Relaxed structures from a DFT study of the reaction SiH2(g) + H* → SiH3* (insertion in a surface bond) at a surface In atom on H-covered InN(0001)

They can include metastable forms and reference structures, such as a clean host or a free molecule. Learned potentials proposed many of the starting structures, and made any amorphous part.

A slab (B3F9H20In48N48Si), relaxed in r2SCAN+rVV10 with the first 45 atoms held:
129
Lattice="12.2549 0 0 -6.1275 10.6131 0 0 0 30" pbc="T T F"
F 3.507 1.156 6
F 9.5 2.459 6
F -0.753 3.46 6
F -2.62 4.693 6
F 3.373 5.997 6
F 5.375 6.998 6
F 3.507 8.231 6
F -2.754 9.535 6
F -0.753 10.536 6
B 4.085 0 6.457
B -2.042 3.538 6.457
B 4.085 7.075 6.457
H 10.213 0 6.987
H 1.021 1.769 6.987
H 7.149 1.769 6.987
H 4.085 3.538 6.987
H 1.021 5.307 6.987
H 7.149 5.307 6.987
H -2.043 7.075 6.987
H -5.106 8.844 6.987
H 1.021 8.844 6.987
N 4.085 0 7.997
N 10.213 0 7.997
N 1.021 1.769 7.997
N 7.149 1.769 7.997
N -2.042 3.538 7.997
N 4.085 3.538 7.997
N 1.021 5.307 7.997
N 7.149 5.307 7.997
N -2.043 7.075 7.997
N 4.085 7.075 7.997
N -5.106 8.844 7.997
N 1.021 8.844 7.997
In 2.042 0 8.685
In 8.17 0 8.685
In -1.021 1.769 8.685
In 5.106 1.769 8.685
In 2.042 3.538 8.685
In 8.17 3.538 8.685
In -1.021 5.307 8.685
In 5.106 5.307 8.685
In -4.085 7.075 8.685
In 2.042 7.075 8.685
In -1.021 8.844 8.685
In 5.106 8.844 8.685
N 8.173 -0.001 10.831
N 5.106 1.771 10.849
N 11.234 1.759 10.848
N 2.041 3.539 10.827
N 8.167 3.53 10.845
N -1.022 5.308 10.847
N 5.109 5.302 10.846
N -4.086 7.084 10.824
N 2.035 7.077 10.84
N -1.014 8.847 10.848
N 5.107 8.852 10.84
N -4.088 10.61 10.85
In 1.022 1.77 11.544
In 4.082 3.537 11.55
In 1.023 5.31 11.546
In 7.158 5.309 11.532
In -2.044 7.081 11.539
In 4.082 7.081 11.538
In 4.085 0 11.562
In 7.148 1.762 11.552
In 10.213 3.532 11.553
In 1.027 8.845 11.557
In 7.14 8.844 11.556
In 4.083 10.607 11.564
N 1.026 1.78 13.692
N 7.146 1.755 13.704
N 4.071 3.544 13.702
N 10.214 3.527 13.737
N 1.026 5.31 13.692
N 7.176 5.321 13.671
N -2.05 7.087 13.682
N 4.08 7.082 13.703
N 1.039 8.849 13.705
N 7.13 8.837 13.703
N 4.077 10.595 13.715
N 4.086 0.002 13.754
In 5.135 5.31 14.349
In 11.251 1.729 14.396
In 5.117 1.803 14.403
In 2.028 3.547 14.436
In 8.135 3.539 14.385
In -1.013 5.338 14.373
In -4.08 7.086 14.437
In 2.035 7.073 14.421
In -0.993 8.814 14.397
In -4.126 10.61 14.39
In 5.102 8.84 14.451
In 2.043 10.611 14.466
N -1.03 5.342 16.533
N 5.182 5.29 16.486
N 1.995 0.004 16.558
N 8.165 0.006 16.591
N -0.996 1.724 16.571
N 5.103 1.811 16.608
N 8.136 3.526 16.556
N 2.022 3.557 16.572
N -4.072 7.1 16.554
N 2.02 7.064 16.577
N -0.99 8.817 16.57
N 5.095 8.823 16.621
In -2.038 3.529 16.881
In -2.056 10.601 16.895
In 4.08 7.005 17.11
In 4.069 3.608 17.256
In 1.034 1.788 17.404
In 7.167 1.754 17.418
In 0.992 5.31 17.398
In 7.189 5.337 17.365
In -2.067 7.079 17.4
In 7.153 8.821 17.406
In 1.045 8.853 17.413
In 4.063 10.597 17.42
H 4.003 6.042 19.036
H 1.072 1.78 19.136
H 7.101 1.82 19.148
H 5.124 3.999 19.146
H 0.782 5.387 19.113
H 7.246 5.375 19.095
H -2.018 7.084 19.128
H 1.059 8.802 19.145
H -5.052 8.902 19.135
H 10.229 0.036 19.15
H 2.895 4.04 19.232
Si 4.039 4.746 19.972

A slab (B3F9H20In48N48Si), relaxed in r2SCAN+rVV10 with the first 45 atoms held:
129
Lattice="12.2549 0 0 -6.1275 10.6131 0 0 0 30" pbc="T T F"
F 3.507 1.156 6
F 9.5 2.459 6
F -0.753 3.46 6
F -2.62 4.693 6
F 3.373 5.997 6
F 5.375 6.998 6
F 3.507 8.231 6
F -2.754 9.535 6
F -0.753 10.536 6
B 4.085 0 6.457
B -2.042 3.538 6.457
B 4.085 7.075 6.457
H 10.213 0 6.987
H 1.021 1.769 6.987
H 7.149 1.769 6.987
H 4.085 3.538 6.987
H 1.021 5.307 6.987
H 7.149 5.307 6.987
H -2.043 7.075 6.987
H -5.106 8.844 6.987
H 1.021 8.844 6.987
N 4.085 0 7.997
N 10.213 0 7.997
N 1.021 1.769 7.997
N 7.149 1.769 7.997
N -2.042 3.538 7.997
N 4.085 3.538 7.997
N 1.021 5.307 7.997
N 7.149 5.307 7.997
N -2.043 7.075 7.997
N 4.085 7.075 7.997
N -5.106 8.844 7.997
N 1.021 8.844 7.997
In 2.042 0 8.685
In 8.17 0 8.685
In -1.021 1.769 8.685
In 5.106 1.769 8.685
In 2.042 3.538 8.685
In 8.17 3.538 8.685
In -1.021 5.307 8.685
In 5.106 5.307 8.685
In -4.085 7.075 8.685
In 2.042 7.075 8.685
In -1.021 8.844 8.685
In 5.106 8.844 8.685
N 11.234 1.758 10.847
N 2.045 3.539 10.83
N 8.167 3.531 10.847
N -1.022 5.31 10.845
N 5.11 5.302 10.845
N -4.087 7.083 10.825
N 2.037 7.077 10.84
N -1.015 8.847 10.848
N 5.106 8.85 10.84
N -4.088 10.608 10.85
N 2.046 10.612 10.829
N 5.103 1.774 10.85
In 1.022 1.768 11.541
In 7.147 1.761 11.546
In 1.022 5.311 11.543
In 7.155 5.31 11.536
In -2.045 7.08 11.538
In 4.084 7.079 11.542
In 4.083 0.001 11.561
In -2.039 3.533 11.55
In 4.085 3.542 11.557
In 1.027 8.846 11.554
In 7.138 8.843 11.557
In 4.084 10.606 11.563
N 7.144 1.749 13.696
N 1.025 1.774 13.688
N -2.035 3.528 13.733
N 4.079 3.555 13.717
N 1.024 5.311 13.688
N 7.173 5.321 13.677
N -2.049 7.086 13.682
N 4.084 7.076 13.706
N 1.04 8.849 13.699
N 7.127 8.835 13.705
N 4.077 10.594 13.715
N 4.082 0.004 13.754
In 11.251 1.727 14.395
In 5.118 1.801 14.397
In 2.023 3.545 14.417
In 8.139 3.532 14.369
In -1.011 5.34 14.378
In 5.143 5.321 14.381
In -4.078 7.087 14.438
In 2.037 7.073 14.418
In -0.992 8.816 14.391
In -4.13 10.606 14.393
In 5.098 8.837 14.455
In 2.043 10.61 14.464
N 8.141 3.506 16.527
N -1.03 5.343 16.544
N 5.2 5.306 16.54
N 8.162 0.005 16.59
N -0.994 1.724 16.571
N 5.099 1.815 16.61
N 2.013 3.551 16.553
N -4.07 7.101 16.554
N 2.015 7.064 16.562
N -0.993 8.824 16.56
N 5.088 8.824 16.619
N -4.139 10.611 16.565
In 10.215 3.528 16.88
In -2.061 10.601 16.895
In 4.058 3.616 17.192
In 4.069 7.024 17.174
In 1.032 1.787 17.404
In 7.171 1.754 17.412
In 0.996 5.312 17.387
In 7.226 5.321 17.379
In -2.068 7.087 17.402
In 1.041 8.848 17.402
In 7.142 8.814 17.406
In 4.062 10.598 17.416
H 10.223 0.038 19.148
H 1.102 1.798 19.135
H 7.07 1.852 19.14
H 3.476 4.059 19.071
H 0.921 5.273 19.116
H 7.589 5.256 19.068
H 3.584 6.433 19.054
H -1.974 7.121 19.127
H 1.03 8.817 19.134
H -5.097 8.851 19.139
H 5.356 5.16 19.684
Si 3.893 5.234 20.065

A slab (B3F9H20In48N48Si), relaxed in r2SCAN+rVV10 with the first 45 atoms held:
129
Lattice="12.2549 0 0 -6.1275 10.6131 0 0 0 30" pbc="T T F"
F 3.507 1.156 6
F 9.5 2.459 6
F -0.753 3.46 6
F -2.62 4.693 6
F 3.373 5.997 6
F 5.375 6.998 6
F 3.507 8.231 6
F -2.754 9.535 6
F -0.753 10.536 6
B 4.085 0 6.457
B -2.042 3.538 6.457
B 4.085 7.075 6.457
H 10.213 0 6.987
H 1.021 1.769 6.987
H 7.149 1.769 6.987
H 4.085 3.538 6.987
H 1.021 5.307 6.987
H 7.149 5.307 6.987
H -2.043 7.075 6.987
H -5.106 8.844 6.987
H 1.021 8.844 6.987
N 4.085 0 7.997
N 10.213 0 7.997
N 1.021 1.769 7.997
N 7.149 1.769 7.997
N -2.042 3.538 7.997
N 4.085 3.538 7.997
N 1.021 5.307 7.997
N 7.149 5.307 7.997
N -2.043 7.075 7.997
N 4.085 7.075 7.997
N -5.106 8.844 7.997
N 1.021 8.844 7.997
In 2.042 0 8.685
In 8.17 0 8.685
In -1.021 1.769 8.685
In 5.106 1.769 8.685
In 2.042 3.538 8.685
In 8.17 3.538 8.685
In -1.021 5.307 8.685
In 5.106 5.307 8.685
In -4.085 7.075 8.685
In 2.042 7.075 8.685
In -1.021 8.844 8.685
In 5.106 8.844 8.685
N 8.17 0 10.827
N -1.02 1.765 10.847
N 5.108 1.771 10.846
N 2.042 3.538 10.826
N 8.167 3.535 10.847
N -1.02 5.309 10.847
N 5.108 5.304 10.846
N -4.084 7.076 10.826
N 2.038 7.075 10.845
N -1.019 8.842 10.848
N 5.108 8.848 10.845
N -4.087 10.612 10.847
In 10.209 0 11.548
In 1.023 1.77 11.546
In 7.148 1.766 11.55
In 4.082 3.537 11.545
In 1.022 5.305 11.547
In 7.152 5.308 11.543
In -2.045 7.076 11.547
In -5.106 8.842 11.548
In 1.023 8.846 11.548
In 4.086 0.001 11.559
In -2.042 3.537 11.555
In 4.084 7.077 11.551
N 4.086 0.003 13.746
N 1.027 1.777 13.692
N 7.15 1.758 13.698
N -2.041 3.537 13.74
N 4.073 3.538 13.691
N 1.028 5.297 13.694
N 7.159 5.316 13.688
N -2.054 7.076 13.694
N 4.083 7.078 13.732
N 7.152 8.832 13.694
N 1.028 8.853 13.695
N 4.072 10.612 13.696
In -1.004 1.738 14.393
In 5.12 1.804 14.403
In 8.136 3.537 14.391
In -1.004 5.336 14.392
In 5.124 5.282 14.381
In 2.012 7.075 14.396
In -1.003 8.815 14.395
In 5.12 8.87 14.398
In -4.12 10.611 14.392
In 8.169 -0.001 14.456
In 2.043 3.536 14.451
In -4.085 7.075 14.453
N 5.132 5.274 16.54
N 8.167 -0.001 16.578
N 11.252 1.732 16.563
N 5.117 1.809 16.582
N 2.042 3.531 16.572
N 8.133 3.534 16.561
N -1.002 5.339 16.562
N -4.083 7.074 16.576
N 2.007 7.073 16.566
N -1.001 8.811 16.565
N 5.121 8.872 16.568
N -4.126 10.607 16.562
In -2.041 3.536 16.889
In 4.087 7.065 16.908
In -2.046 10.611 16.892
In 7.162 1.75 17.406
In 1.032 1.785 17.4
In 4.061 3.548 17.425
In 1.034 5.283 17.398
In 7.157 5.324 17.391
In -2.064 7.074 17.405
In 7.157 8.821 17.405
In 1.034 8.861 17.407
In 4.061 10.61 17.406
H 10.234 0.005 19.136
H 1.019 1.738 19.131
H 7.14 1.789 19.136
H 1.012 5.31 19.13
H 7.114 5.272 19.122
H -2.018 7.071 19.134
H 1.01 8.822 19.136
H -5.114 8.857 19.135
Si 4.071 4.053 19.962
H 4.08 5.545 20.058
H 2.853 3.555 20.648
H 5.28 3.542 20.652

A slab (B3F9H20In48N48Si), relaxed in r2SCAN+rVV10 with the first 45 atoms held:
129
Lattice="12.2549 0 0 -6.1275 10.6131 0 0 0 30" pbc="T T F"
F 3.507 1.156 6
F 9.5 2.459 6
F -0.753 3.46 6
F -2.62 4.693 6
F 3.373 5.997 6
F 5.375 6.998 6
F 3.507 8.231 6
F -2.754 9.535 6
F -0.753 10.536 6
B 4.085 0 6.457
B -2.042 3.538 6.457
B 4.085 7.075 6.457
H 10.213 0 6.987
H 1.021 1.769 6.987
H 7.149 1.769 6.987
H 4.085 3.538 6.987
H 1.021 5.307 6.987
H 7.149 5.307 6.987
H -2.043 7.075 6.987
H -5.106 8.844 6.987
H 1.021 8.844 6.987
N 4.085 0 7.997
N 10.213 0 7.997
N 1.021 1.769 7.997
N 7.149 1.769 7.997
N -2.042 3.538 7.997
N 4.085 3.538 7.997
N 1.021 5.307 7.997
N 7.149 5.307 7.997
N -2.043 7.075 7.997
N 4.085 7.075 7.997
N -5.106 8.844 7.997
N 1.021 8.844 7.997
In 2.042 0 8.685
In 8.17 0 8.685
In -1.021 1.769 8.685
In 5.106 1.769 8.685
In 2.042 3.538 8.685
In 8.17 3.538 8.685
In -1.021 5.307 8.685
In 5.106 5.307 8.685
In -4.085 7.075 8.685
In 2.042 7.075 8.685
In -1.021 8.844 8.685
In 5.106 8.844 8.685
N 8.172 -0.001 10.83
N 5.106 1.771 10.849
N 11.235 1.759 10.849
N 2.041 3.539 10.829
N 8.168 3.53 10.845
N -1.02 5.308 10.847
N 5.108 5.301 10.846
N -4.086 7.084 10.824
N 2.034 7.077 10.84
N -1.015 8.847 10.848
N 5.107 8.851 10.84
N -4.088 10.611 10.85
In 1.022 1.77 11.547
In 1.023 5.31 11.549
In 7.158 5.309 11.53
In -2.044 7.08 11.537
In 4.082 7.081 11.539
In 4.084 0 11.562
In 7.147 1.762 11.551
In -2.041 3.533 11.553
In 4.082 3.536 11.55
In 1.027 8.845 11.556
In 7.14 8.844 11.555
In 4.084 10.607 11.562
N 1.027 1.779 13.695
N 7.145 1.755 13.703
N 4.071 3.542 13.703
N 10.215 3.528 13.738
N 1.028 5.31 13.696
N 7.176 5.32 13.669
N -2.049 7.084 13.68
N 4.078 7.081 13.704
N 1.039 8.848 13.704
N 7.13 8.838 13.702
N 4.077 10.597 13.712
N 4.083 0.003 13.754
In 5.136 5.309 14.347
In 11.251 1.729 14.397
In 5.117 1.802 14.405
In 2.029 3.546 14.439
In 8.136 3.539 14.384
In -1.011 5.338 14.377
In -4.08 7.086 14.433
In 2.035 7.074 14.427
In -0.995 8.814 14.391
In 5.102 8.84 14.445
In -4.128 10.608 14.397
In 2.044 10.612 14.463
N -1.025 5.341 16.539
N 5.184 5.288 16.484
N -4.07 7.1 16.548
N 8.167 0.006 16.587
N -0.996 1.723 16.571
N 5.104 1.807 16.61
N 8.137 3.526 16.554
N 2.026 3.554 16.577
N 2.02 7.066 16.588
N -0.993 8.816 16.558
N 5.093 8.824 16.612
N -4.136 10.61 16.57
In -2.038 3.529 16.882
In -2.057 10.597 16.896
In 4.084 7.006 17.107
In 4.074 3.606 17.26
In 1.033 1.786 17.408
In 7.17 1.753 17.416
In 0.997 5.307 17.406
In 7.193 5.338 17.361
In -2.066 7.08 17.396
In 7.146 8.811 17.41
In 1.039 8.858 17.408
In 4.063 10.594 17.416
H 4.052 6.033 19.042
H 10.228 0.023 19.147
H 1.066 1.778 19.14
H 7.116 1.825 19.146
H 5.183 4.001 19.136
H 0.808 5.369 19.124
H 7.277 5.382 19.091
H -2.015 7.101 19.124
H 7.128 8.836 19.142
H 0.981 8.861 19.138
H 2.957 4.026 19.241
Si 4.106 4.737 19.974

A slab (B3F9H20In48N48Si), relaxed in r2SCAN+rVV10 with the first 45 atoms held:
129
Lattice="12.2549 0 0 -6.1275 10.6131 0 0 0 30" pbc="T T F"
F 3.507 1.156 6
F 9.5 2.459 6
F -0.753 3.46 6
F -2.62 4.693 6
F 3.373 5.997 6
F 5.375 6.998 6
F 3.507 8.231 6
F -2.754 9.535 6
F -0.753 10.536 6
B 4.085 0 6.457
B -2.042 3.538 6.457
B 4.085 7.075 6.457
H 10.213 0 6.987
H 1.021 1.769 6.987
H 7.149 1.769 6.987
H 4.085 3.538 6.987
H 1.021 5.307 6.987
H 7.149 5.307 6.987
H -2.043 7.075 6.987
H -5.106 8.844 6.987
H 1.021 8.844 6.987
N 4.085 0 7.997
N 10.213 0 7.997
N 1.021 1.769 7.997
N 7.149 1.769 7.997
N -2.042 3.538 7.997
N 4.085 3.538 7.997
N 1.021 5.307 7.997
N 7.149 5.307 7.997
N -2.043 7.075 7.997
N 4.085 7.075 7.997
N -5.106 8.844 7.997
N 1.021 8.844 7.997
In 2.042 0 8.685
In 8.17 0 8.685
In -1.021 1.769 8.685
In 5.106 1.769 8.685
In 2.042 3.538 8.685
In 8.17 3.538 8.685
In -1.021 5.307 8.685
In 5.106 5.307 8.685
In -4.085 7.075 8.685
In 2.042 7.075 8.685
In -1.021 8.844 8.685
In 5.106 8.844 8.685
N -1.019 1.766 10.848
N 5.107 1.774 10.847
N 2.041 3.536 10.829
N 8.168 3.547 10.843
N -1.018 5.318 10.848
N 5.106 5.304 10.85
N -4.082 7.08 10.831
N -1.021 8.836 10.839
N 5.116 8.841 10.848
N -4.095 10.612 10.838
N 2.041 10.603 10.822
N 2.039 7.077 10.851
In 7.158 1.766 11.526
In -2.04 3.545 11.548
In 1.023 5.304 11.549
In 7.149 5.316 11.548
In -2.049 10.605 11.536
In 4.082 10.606 11.534
In 1.026 1.765 11.552
In 4.079 3.539 11.552
In -2.044 7.081 11.564
In 4.085 7.077 11.561
In -5.099 8.847 11.564
In 1.012 8.844 11.556
N 1.03 1.766 13.701
N 7.179 1.756 13.664
N 4.069 3.531 13.708
N -2.039 3.553 13.729
N 1.029 5.294 13.7
N 7.148 5.325 13.7
N -2.05 7.09 13.715
N -5.084 8.849 13.714
N 1.001 8.852 13.703
N -2.056 10.601 13.697
N 4.072 10.596 13.675
N 4.085 7.076 13.754
In 5.136 1.753 14.332
In 11.236 1.735 14.356
In 2.026 3.528 14.447
In 8.138 3.54 14.377
In -1.003 5.347 14.4
In 5.12 5.276 14.392
In 2 7.083 14.395
In 5.136 8.876 14.396
In 2.045 10.604 14.436
In 2.04 0.009 14.453
In -4.083 7.08 14.467
In -1.029 8.849 14.45
N 11.213 1.722 16.504
N 5.188 1.765 16.461
N 8.143 3.558 16.544
N 2.027 0.028 16.617
N 2.029 3.517 16.6
N -0.986 5.344 16.578
N 5.109 5.265 16.6
N 1.996 7.077 16.565
N 8.166 7.073 16.594
N -1.035 8.855 16.608
N 5.138 8.87 16.567
N 2.048 10.595 16.556
In -2.032 3.537 16.877
In 4.073 7.088 16.895
In 4.096 0.058 17.175
In 4.085 3.449 17.178
In 0.97 1.77 17.417
In 7.188 1.75 17.352
In 1.038 5.296 17.42
In 7.174 5.322 17.415
In -2.059 7.09 17.416
In -5.084 8.837 17.417
In 1.015 8.873 17.406
In 4.057 10.61 17.392
H 4.66 0.574 19.066
H 7.183 1.814 19.084
H 0.51 1.886 19.081
H 4.658 2.986 19.069
H 7.078 5.24 19.143
H -2.028 7.037 19.147
H 1.039 8.824 19.137
H 4.092 10.59 19.119
H 1.118 5.301 19.151
H -5.107 8.868 19.15
H 2.78 1.776 19.434
Si 4.187 1.776 19.998

A slab (B3F9H20In48N48Si), relaxed in r2SCAN+rVV10 with the first 45 atoms held:
129
Lattice="12.2549 0 0 -6.1275 10.6131 0 0 0 30" pbc="T T F"
F 3.507 1.156 6
F 9.5 2.459 6
F -0.753 3.46 6
F -2.62 4.693 6
F 3.373 5.997 6
F 5.375 6.998 6
F 3.507 8.231 6
F -2.754 9.535 6
F -0.753 10.536 6
B 4.085 0 6.457
B -2.042 3.538 6.457
B 4.085 7.075 6.457
H 10.213 0 6.987
H 1.021 1.769 6.987
H 7.149 1.769 6.987
H 4.085 3.538 6.987
H 1.021 5.307 6.987
H 7.149 5.307 6.987
H -2.043 7.075 6.987
H -5.106 8.844 6.987
H 1.021 8.844 6.987
N 4.085 0 7.997
N 10.213 0 7.997
N 1.021 1.769 7.997
N 7.149 1.769 7.997
N -2.042 3.538 7.997
N 4.085 3.538 7.997
N 1.021 5.307 7.997
N 7.149 5.307 7.997
N -2.043 7.075 7.997
N 4.085 7.075 7.997
N -5.106 8.844 7.997
N 1.021 8.844 7.997
In 2.042 0 8.685
In 8.17 0 8.685
In -1.021 1.769 8.685
In 5.106 1.769 8.685
In 2.042 3.538 8.685
In 8.17 3.538 8.685
In -1.021 5.307 8.685
In 5.106 5.307 8.685
In -4.085 7.075 8.685
In 2.042 7.075 8.685
In -1.021 8.844 8.685
In 5.106 8.844 8.685
N 2.038 0 10.845
N 8.171 -0.001 10.825
N -1.019 1.766 10.847
N 5.108 1.772 10.846
N 2.042 3.538 10.826
N 8.167 3.54 10.846
N -1.02 5.31 10.846
N 5.108 5.305 10.846
N -4.085 7.075 10.827
N 2.04 7.076 10.847
N -1.019 8.84 10.845
N 5.108 8.846 10.847
In 10.21 0 11.547
In 1.023 1.771 11.548
In 7.152 1.767 11.544
In 4.083 3.539 11.545
In 1.022 5.305 11.546
In -2.046 7.076 11.549
In -5.105 8.842 11.549
In 1.022 8.847 11.548
In -2.042 3.538 11.556
In 7.149 5.31 11.55
In 4.086 7.075 11.559
In -2.043 10.612 11.551
N 10.202 -0.001 13.693
N 1.029 1.779 13.694
N 7.159 1.759 13.688
N -2.042 3.539 13.74
N 4.073 3.538 13.69
N 1.027 5.298 13.692
N 7.15 5.318 13.699
N -2.055 7.077 13.696
N 4.087 7.073 13.745
N -5.099 8.836 13.696
N 1.025 8.856 13.694
N -2.045 10.61 13.732
In 2.012 0.001 14.397
In -1.004 1.74 14.392
In 5.124 1.793 14.381
In 8.136 3.538 14.392
In -1.004 5.338 14.393
In 5.12 5.272 14.404
In 2.008 7.077 14.393
In -1.007 8.819 14.399
In 5.124 8.874 14.395
In 8.171 0 14.453
In 2.044 3.539 14.452
In -4.086 7.076 14.457
N 5.133 1.8 16.539
N 2.007 0.003 16.568
N 8.173 0 16.575
N -1.002 1.736 16.562
N 2.043 3.545 16.573
N 8.133 3.541 16.563
N -1.003 5.343 16.563
N 5.116 5.266 16.583
N 2.002 7.081 16.562
N 8.167 7.076 16.579
N -1.006 8.816 16.569
N 5.127 8.877 16.565
In 4.088 0.011 16.911
In -2.04 3.54 16.89
In 4.082 7.078 16.892
In 10.191 0.001 17.405
In 7.158 1.75 17.391
In 1.034 1.794 17.4
In 4.062 3.527 17.426
In 1.032 5.291 17.4
In 7.161 5.326 17.407
In -2.066 7.079 17.408
In -5.094 8.828 17.408
In 1.03 8.868 17.406
H 10.237 0.005 19.135
H 1.005 1.772 19.132
H 7.116 1.794 19.122
H 1.015 5.336 19.131
H 7.135 5.286 19.138
H -2.023 7.071 19.137
H 1.015 8.83 19.136
H -5.118 8.868 19.138
H 4.035 1.51 20.038
Si 4.077 3.004 19.958
H 5.312 3.462 20.64
H 2.885 3.535 20.664
